α-cristobalite SiO2(101) with a single-silanol density of 4.9 nm⁻², reaction O-BMe2* + NH3 → O-BMe(NH2)* + CH4 (co-reactant's ligand exchange; following O-H* + BMe3 → O-BMe2* + CH4; the grafted B is bonded to one O of the surface), in-plane supercell area of 1.63 nm² / HSE06-D3(BJ)//r2SCAN+rVV10 / slab LUMO energy relative to vacuum after the reaction step (any gaseous product removed) -1.18 eV